Simulation summary

hexagonal CdTe (P63mc), (10-10) surface plane, 11.9 Å thick | GGA-PBEsol | specific surface energy 0.24 J m⁻²
orthorhombic LaVN2F2 (Imma), (110) surface plane, 8.0 Å thick | PET-MAD-S 1.6 (machine-learned potential) | specific surface energy 0.69 J m⁻²
rutile SnO2 (P42/mnm), (001) surface plane, 8.0 Å thick | PET-OMat-S+D3(BJ) (machine-learned potential) | specific surface energy 2.14 J m⁻²
trigonal Ba2CaF6 (P-3m1), (11-20) surface plane, 6.3 Å thick | WC (remark: doubtful: it includes the strain energy of another functional's geometry) | specific surface energy 0.50 J m⁻²
rhombohedral ZnHgSSe (R3m), (11-20) surface plane, 6.1 Å thick | GGA-PBEsol | specific surface energy 0.34 J m⁻²
LiCaMg2 (P4/mmm), (110) surface, 10.2 Å film | PET-MAD-S 1.6 (machine-learned potential) | specific surface energy 0.57 J m⁻²
rhombohedral CoAl (R-3m), (11-20) surface plane, 6.7 Å thick | MACE-MPA-0 (machine-learned potential) | specific surface energy 1.85 J m⁻²
theta-Al2O3 (C2/m), (001) surface plane, 16.5 Å thick | rigid-ion Morse (force field) | specific surface energy 2.47 J m⁻²; vs experimental value: Al2O3 (phase not stated): mean surface energy 0.905 J/m² (face)
tetragonal Ta2V (I4/mmm), (110) surface plane, 6.7 Å thick | GGA-PBEsol | specific surface energy 2.61 J m⁻²
Cd2HgSSe2 (Imm2), (100) surface, 8.5 Å film | PET-OMAD-S (machine-learned potential) | specific surface energy 0.30 J m⁻²
wurtzite CdSe (P63mc), (10-10) surface, 11.2 Å film | PET-MAD-S 1.6 (machine-learned potential) | specific surface energy 0.32 J m⁻²
Mg5In (P-62m), (10-10) surface, 19.2 Å film | PET-OMAD-S (machine-learned potential) | specific surface energy 0.73 J m⁻²
tetragonal LaNiBP (P4/nmm), (100) surface plane, 12.1 Å thick | MACE-MPA-0 (machine-learned potential) | specific surface energy 0.99 J m⁻²
cubic EuS (Fm-3m), (001) surface plane, 11.4 Å thick | DFT-LDA (remark: doubtful: it includes the strain energy of another functional's geometry) | specific surface energy 0.70 J m⁻²
orthorhombic IrRh (Pmmm), (110) surface plane, 6.7 Å thick | PET-OMAD-S (machine-learned potential) | specific surface energy 2.35 J m⁻²
PdNi (R-3m), (11-20) surface, 6.7 Å film | GGA-PBE | specific surface energy 1.67 J m⁻²